According to TPSS, BeAg2SnS4 [I-42m] has a CBM effective mass of 0.16 m₀.

According to LDA, TiSi2C3 [P63mc] has a CBM effective mass of 1.22 m₀.

At the HSE06 level, MgMoTeO6 [P312] (remark: doubtful) shows a CBM effective mass of 1.56 m₀.

At the TASK level, TlLiK2I4 [P2/m] (remark: doubtful) shows a CBM effective mass of 0.68 m₀.

At the rSCAN level, GaLiTe2 [P-4m2] (remark: doubtful) shows a CBM effective mass of 0.15 m₀.

According to MN15-L, MgHgS2 [Pmn21] has a CBM effective mass of 0.22 m₀.

According to LAK, Nb3K2CsO9 [P3m1] has a CBM effective mass of 1.30 m₀.

According to MS1, TaK2FrO4 [I-42m] has a CBM effective mass of 0.48 m₀.

At the r2SCAN level, SnPbY2O6 [R-3] shows a CBM effective mass of 1.13 m₀.

According to r2SCAN, Cs4KRb3Te4 [P-43m] has a CBM effective mass of 0.33 m₀.

According to WC, ZnSrBa2S4 [Cmmm] has a CBM effective mass of 0.22 m₀.

According to LDA, RbCsTe [P42/mmc] has a CBM effective mass of 0.29 m₀.